Calculated properties

Task: estimate the AMSET without the carriers' screening of phonons (r²SCAN's bands fitted to HSE06's, with spin-orbit coupling) result for K2AuBi (Cmcm) (temperature: 600, bands: hse06, carriers: electrons, doping: 19).
Answer: μe (AMSET, 600 K) 20 cm2/V·s, μe (AMSET, 600 K, second-best axis) 8 cm2/V·s, fraction of electron scattering due to polar phonons in the pure crystal at 600 K 98 %, polar optical phonon scattering rate of electrons in the pure crystal at 600 K 206.4 per ps, electron mobility at n = 10¹⁹ cm⁻³ and 600 K (AMSET) 19 cm2/V·s and n-type electrical conductivity from AMSET at a carrier density of 10¹⁹ cm⁻³ and T = 600 K 30 S/cm

Q: What does AMSET without the carriers' screening of phonons (r²SCAN's bands fitted to HSE06's, with spin-orbit coupling) give for cubic Mg6NiO8 (Fm-3m, no. 225)?
A: The μe (AMSET, 600 K) is 6 cm2/V·s, the (S²σ)_max (n-type, T = 600 K, AMSET) is 4.3 μW/(cm K²), the n-type Seebeck coefficient S (10¹⁹ cm⁻³, 600 K, AMSET) is -427 μV/K, the maximum n-type thermoelectric figure of merit at 600 K for an assumed κL is 0.23, the μe (AMSET, 600 K, second-best axis) is 6 cm2/V·s and the polar optical phonon scattering rate of electrons in the pure crystal at 600 K is 256.5 per ps.

Task: estimate the AMSET without the carriers' screening of phonons (r²SCAN's bands fitted to HSE06's, with spin-orbit coupling) result for monoclinic Pb7Bi4Se13 (C2/m, no. 12).
Answer: μe (AMSET, 600 K) 73 cm2/V·s, (S²σ)_max (n-type, T = 600 K, AMSET) 3.3 μW/(cm K²), n-type Seebeck coefficient S (10¹⁹ cm⁻³, 600 K, AMSET) -177 μV/K, maximum n-type thermoelectric figure of merit at 600 K for an assumed κL 0.17, μe (AMSET, 600 K, second-best axis) 73 cm2/V·s and polar optical phonon scattering rate of electrons in the pure crystal at 600 K 118.8 per ps

Q: What does AMSET without the carriers' screening of phonons (r²SCAN's bands fitted to HSE06's, with spin-orbit coupling) give for HfSnSe3 (Pnma) (temperature: 600, bands: hse06, carriers: electrons, doping: 19)?
A: The μe (AMSET, 600 K) is 9 cm2/V·s, the μe (AMSET, 600 K, second-best axis) is 0.0 cm2/V·s, the fraction of electron scattering due to polar phonons in the pure crystal at 600 K is 98 %, the polar optical phonon scattering rate of electrons in the pure crystal at 600 K is 294.6 per ps, the electron mobility at n = 10¹⁹ cm⁻³ and 600 K (AMSET) is 9 cm2/V·s and the n-type electrical conductivity from AMSET at a carrier density of 10¹⁹ cm⁻³ and T = 600 K is 15 S/cm.

Q: What does AMSET without the carriers' screening of phonons (r²SCAN's bands fitted to HSE06's, with spin-orbit coupling) give for tetragonal Ag2MgSiSe4 (I-42m, no. 121)?
A: The μe (AMSET, 600 K) is 113 cm2/V·s, the (S²σ)_max (n-type, T = 600 K, AMSET) is 4.7 μW/(cm K²), the n-type Seebeck coefficient S (10¹⁹ cm⁻³, 600 K, AMSET) is -184 μV/K, the maximum n-type thermoelectric figure of merit at 600 K for an assumed κL is 0.24, the μe (AMSET, 600 K, second-best axis) is 115 cm2/V·s and the polar optical phonon scattering rate of electrons in the pure crystal at 600 K is 71.5 per ps.

Task: estimate the AMSET without the carriers' screening of phonons (r²SCAN's bands fitted to HSE06's, with spin-orbit coupling) result for triclinic YScTe2Se2 (P-1, no. 2) (temperature: 600, bands: hse06, carriers: electrons, doping: 19).
Answer: μe (AMSET, 600 K) 46 cm2/V·s, μe (AMSET, 600 K, second-best axis) 1 cm2/V·s, fraction of electron scattering due to polar phonons in the pure crystal at 600 K 66 %, polar optical phonon scattering rate of electrons in the pure crystal at 600 K 110.7 per ps, electron mobility at n = 10¹⁹ cm⁻³ and 600 K (AMSET) 43 cm2/V·s and n-type electrical conductivity from AMSET at a carrier density of 10¹⁹ cm⁻³ and T = 600 K 69 S/cm

Task: estimate the AMSET without the carriers' screening of phonons (r²SCAN's bands fitted to HSE06's, with spin-orbit coupling) result for rhombohedral CsNaSn2Sb2 (R-3m, no. 166).
Answer: μe (AMSET, 600 K) 70 cm2/V·s, (S²σ)_max (n-type, T = 600 K, AMSET) 38.6 μW/(cm K²), n-type Seebeck coefficient S (10¹⁹ cm⁻³, 600 K, AMSET) -385 μV/K, maximum n-type thermoelectric figure of merit at 600 K for an assumed κL 1.22, μe (AMSET, 600 K, second-best axis) 83 cm2/V·s and polar optical phonon scattering rate of electrons in the pure crystal at 600 K 73.3 per ps

Q: What does AMSET without the carriers' screening of phonons (r²SCAN's bands fitted to HSE06's, with spin-orbit coupling) give for hexagonal KSnSb (P63mc, no. 186) (temperature: 600, bands: hse06, carriers: electrons, doping: 19)?
A: The μe (AMSET, 600 K) is 98 cm2/V·s, the μe (AMSET, 600 K, second-best axis) is 113 cm2/V·s, the fraction of electron scattering due to polar phonons in the pure crystal at 600 K is 87 %, the polar optical phonon scattering rate of electrons in the pure crystal at 600 K is 65.0 per ps, the electron mobility at n = 10¹⁹ cm⁻³ and 600 K (AMSET) is 84 cm2/V·s and the n-type electrical conductivity from AMSET at a carrier density of 10¹⁹ cm⁻³ and T = 600 K is 134 S/cm.

Q: What does AMSET without the carriers' screening of phonons (r²SCAN's bands fitted to HSE06's, with spin-orbit coupling) give for TlInS2-III (P63/mmc) (temperature: 600, bands: hse06, carriers: electrons, doping: 19)?
A: The μe (AMSET, 600 K) is 25 cm2/V·s, the μe (AMSET, 600 K, second-best axis) is 27 cm2/V·s, the fraction of electron scattering due to polar phonons in the pure crystal at 600 K is 99 %, the polar optical phonon scattering rate of electrons in the pure crystal at 600 K is 197.9 per ps, the electron mobility at n = 10¹⁹ cm⁻³ and 600 K (AMSET) is 24 cm2/V·s and the n-type electrical conductivity from AMSET at a carrier density of 10¹⁹ cm⁻³ and T = 600 K is 39 S/cm.

Task: estimate the AMSET without the carriers' screening of phonons (r²SCAN's bands fitted to HSE06's, with spin-orbit coupling) result for monoclinic PbSnS2 (P21/m, no. 11) (temperature: 600, bands: hse06, carriers: electrons, doping: 19).
Answer: μe (AMSET, 600 K) 58 cm2/V·s, μe (AMSET, 600 K, second-best axis) 61 cm2/V·s, fraction of electron scattering due to polar phonons in the pure crystal at 600 K 97 %, polar optical phonon scattering rate of electrons in the pure crystal at 600 K 107.2 per ps, electron mobility at n = 10¹⁹ cm⁻³ and 600 K (AMSET) 52 cm2/V·s and n-type electrical conductivity from AMSET at a carrier density of 10¹⁹ cm⁻³ and T = 600 K 84 S/cm

Task: estimate the AMSET without the carriers' screening of phonons (r²SCAN's bands fitted to HSE06's, with spin-orbit coupling) result for HgSe4 (P3121) (temperature: 600, bands: hse06, carriers: electrons, doping: 19).
Answer: μe (AMSET, 600 K) 9 cm2/V·s, μe (AMSET, 600 K, second-best axis) 8 cm2/V·s, fraction of electron scattering due to polar phonons in the pure crystal at 600 K 86 %, polar optical phonon scattering rate of electrons in the pure crystal at 600 K 141.8 per ps, electron mobility at n = 10¹⁹ cm⁻³ and 600 K (AMSET) 8 cm2/V·s and n-type electrical conductivity from AMSET at a carrier density of 10¹⁹ cm⁻³ and T = 600 K 13 S/cm

Q: What does AMSET without the carriers' screening of phonons (r²SCAN's bands fitted to HSE06's, with spin-orbit coupling) give for tetragonal barium triselenide (BaSe3) (P-421m, no. 113) (temperature: 600, bands: hse06, carriers: electrons, doping: 19)?
A: The μe (AMSET, 600 K) is 11 cm2/V·s, the μe (AMSET, 600 K, second-best axis) is 12 cm2/V·s, the fraction of electron scattering due to polar phonons in the pure crystal at 600 K is 98 %, the polar optical phonon scattering rate of electrons in the pure crystal at 600 K is 253.5 per ps, the electron mobility at n = 10¹⁹ cm⁻³ and 600 K (AMSET) is 10 cm2/V·s and the n-type electrical conductivity from AMSET at a carrier density of 10¹⁹ cm⁻³ and T = 600 K is 16 S/cm.

Q: What does AMSET without the carriers' screening of phonons (r²SCAN's bands fitted to HSE06's, with spin-orbit coupling) give for orthorhombic BiInSe (Pnma, no. 62) (temperature: 600, bands: hse06, carriers: electrons, doping: 19)?
A: The μe (AMSET, 600 K) is 274 cm2/V·s, the μe (AMSET, 600 K, second-best axis) is 247 cm2/V·s, the fraction of electron scattering due to polar phonons in the pure crystal at 600 K is 95 %, the polar optical phonon scattering rate of electrons in the pure crystal at 600 K is 37.4 per ps, the electron mobility at n = 10¹⁹ cm⁻³ and 600 K (AMSET) is 197 cm2/V·s and the n-type electrical conductivity from AMSET at a carrier density of 10¹⁹ cm⁻³ and T = 600 K is 316 S/cm.

Q: What does AMSET without the carriers' screening of phonons (r²SCAN's bands fitted to HSE06's, with spin-orbit coupling) give for tetragonal Tl2InGaTe4 (P42/mcm, no. 132)?
A: The μe (AMSET, 600 K) is 20 cm2/V·s, the (S²σ)_max (n-type, T = 600 K, AMSET) is 17.0 μW/(cm K²), the n-type Seebeck coefficient S (10¹⁹ cm⁻³, 600 K, AMSET) is -398 μV/K, the maximum n-type thermoelectric figure of merit at 600 K for an assumed κL is 0.61, the μe (AMSET, 600 K, second-best axis) is 18 cm2/V·s and the polar optical phonon scattering rate of electrons in the pure crystal at 600 K is 192.2 per ps.

Q: What does AMSET without the carriers' screening of phonons (r²SCAN's bands fitted to HSE06's, with spin-orbit coupling) give for trigonal SrZn2As2 (P-3m1, no. 164) (temperature: 600, bands: hse06, carriers: electrons, doping: 19)?
A: The μe (AMSET, 600 K) is 105 cm2/V·s, the μe (AMSET, 600 K, second-best axis) is 156 cm2/V·s, the fraction of electron scattering due to polar phonons in the pure crystal at 600 K is 89 %, the polar optical phonon scattering rate of electrons in the pure crystal at 600 K is 75.0 per ps, the electron mobility at n = 10¹⁹ cm⁻³ and 600 K (AMSET) is 82 cm2/V·s and the n-type electrical conductivity from AMSET at a carrier density of 10¹⁹ cm⁻³ and T = 600 K is 131 S/cm.

Task: estimate the AMSET without the carriers' screening of phonons (r²SCAN's bands fitted to HSE06's, with spin-orbit coupling) result for As2SeS2 (P21/c).
Answer: μe (AMSET, 600 K) 23 cm2/V·s, (S²σ)_max (n-type, T = 600 K, AMSET) 6.8 μW/(cm K²), n-type Seebeck coefficient S (10¹⁹ cm⁻³, 600 K, AMSET) -341 μV/K, maximum n-type thermoelectric figure of merit at 600 K for an assumed κL 0.33, μe (AMSET, 600 K, second-best axis) 13 cm2/V·s and polar optical phonon scattering rate of electrons in the pure crystal at 600 K 122.1 per ps